BeAl2SiN4 (#121) by r²SCAN shifted to the HSE06 gap → long-wavelength limit of the optical refractive index n∞ 2.02, ε∞ 4.08, refractive index n (λ = 589 nm) 2.05, birefringence Δn at long wavelengths 0.002, 589 nm birefringence 0.003, Abbe coefficient 48
C14H16O2Pd (#20) by HSE06 hybrid DFT → calculated smallest valence-to-conduction band separation at the same k-point 3.01 eV, calculated band gap in the presence of spin-orbit coupling 2.99 eV
CuGeSbO5 (#15) by r2SCAN meta-GGA → mean atomic volume 12 A^3/atom
AgAuBi (#129) by r2SCAN meta-GGA → Bi 6p electron count per atom (filled states) 3.4, band center ε_6p − EF of occupied Bi states -3.29 eV
Hf4AgN2 (#63) by r2SCAN meta-GGA → avg. Bader vol. (Hf) 14.5 Å³, avg. Bader vol. (Ag) 24.5 Å³, avg. Bader vol. (N) 12.6 Å³
Zr6MoIr5 (#65) by r2SCAN meta-GGA → avg. Bader vol. (Zr) 12.8 Å³, avg. Bader vol. (Mo) 20.0 Å³, avg. Bader vol. (Ir) 23.5 Å³
Nb3Ir2Pd (#123) by r2SCAN meta-GGA → avg. Bader vol. (Nb) 13.3 Å³, avg. Bader vol. (Ir) 18.8 Å³, avg. Bader vol. (Pd) 18.3 Å³
Mg3Hf2 (R-3m) by r2SCAN meta-GGA → small-sphere absorption in water over the 400–700 nm range 15 μm²/μm³, small-sphere absorption in water over the 700–1350 nm range 2.8 μm²/μm³
BaLaCuTe3 (#11) by r²SCAN+rVV10 → Vzz at the Ba nucleus 2.11 ×10²¹ V/m², Ba-site field-gradient asymmetry parameter 0.82, size of the Ba NMR quadrupolar coupling CQ 12.1 MHz, highest Ba NQR frequency 6.67 MHz, Vzz at the La nucleus -1.72 ×10²¹ V/m², La-site field-gradient asymmetry parameter 0.32
NaReO2F2 (#63) by r2SCAN meta-GGA → Re 5d electron count per atom (filled states) 4.4, band center ε_5d − EF of occupied Re states -5.52 eV, O 2p electron count per atom (filled states) 4.8, band center ε_2p − EF of occupied O states -6.16 eV, F 2p electron count per atom (filled states) 5.7, band center ε_2p − EF of occupied F states -6.26 eV
Zr2Pd3Ag (#99) by r2SCAN meta-GGA → density of states at the Fermi energy 0.31 per eV per atom
UAmO4 (#166) by r²SCAN+U → in-plane electron effective mass m*ab 3.2 m_e, electron effective mass along [001] 12 m_e
PtAu4 (I4/m) by r2SCAN meta-GGA → real permittivity ε′ at 633 nm -4.7, imaginary relative permittivity (2nk) at 633 nm 14
Ti4AlGeC2 (#187) by r2SCAN meta-GGA → 11 component of the elastic stiffness tensor in Voigt notation 319 GPa, 12 component of the elastic stiffness tensor in Voigt notation 74.9 GPa, 13 component of the elastic stiffness tensor in Voigt notation 78.1 GPa, 33 component of the elastic stiffness tensor in Voigt notation 305 GPa, 44 component of the elastic stiffness tensor in Voigt notation 124 GPa
Pt4AuZn5 (P4/mmm) by r2SCAN meta-GGA → ħω_p (intraband, unscreened) 7.11 eV, lowest principal unscreened plasma frequency 6.53 eV, first (lowest) plasmon energy 15.49 eV, −ε′/ε″ (633 nm) 0.68, solar energy absorption of an opaque layer 31 %, daylight transmittance of a 10 nm film 36 %
Sc3Ru2Sn (#123) by r2SCAN meta-GGA → ħω_p (intraband, unscreened) 4.50 eV, lowest principal unscreened plasma frequency 3.83 eV, first (lowest) plasmon energy 13.74 eV, −ε′/ε″ (633 nm) 0.07, solar energy absorption of an opaque layer 44 %, daylight transmittance of a 10 nm film 26 %
KH3PO3F (#14) by r2SCAN meta-GGA → energy separation between the two highest valence bands 0.00 eV
K3NpSn2S6 (C2/m) by r²SCAN+rVV10 → K 3p electron count per atom (filled states) 6.0, band center ε_3p − EF of occupied K states -14.05 eV, Np 6d electron count per atom (filled states) 2.4, Np 5f electron count per atom (filled states) 3.9, band center ε_5f − EF of occupied Np states -1.26 eV, Sn 5s electron count per atom (filled states) 1.8
Ca2Ni4AlGe3 (#115) by r2SCAN meta-GGA → R(450 nm) 48 %, R(550 nm) 57 %, R(633 nm) 58 %, R(650 nm) 59 %
La2Ni2Si (Immm) by r2SCAN meta-GGA → size of the Ni NMR quadrupolar coupling CQ 19.2 MHz, highest Ni NQR frequency 9.65 MHz, Vzz at the Si nucleus 0.79 ×10²¹ V/m², Si-site field-gradient asymmetry parameter 0.95
MgCu2As2 (#139) by r2SCAN meta-GGA → ħω_p (intraband, unscreened) 5.53 eV, lowest principal unscreened plasma frequency 4.69 eV, first (lowest) plasmon energy 16.33 eV, −ε′/ε″ (633 nm) 0.73, solar energy absorption of an opaque layer 40 %, daylight transmittance of a 10 nm film 43 %
Zr3Ni8Au (#156) by r2SCAN meta-GGA → ρλ figure of merit along the worst transport axis 25.0 ×10⁻¹⁶ Ω m², transport spin polarization Pt 17 %
Mg2ZnAs2 (#156) by r2SCAN meta-GGA → bulk elastic modulus 63 GPa
FeRhO4 (P21/c) by r²SCAN+U → bulk elastic modulus 194 GPa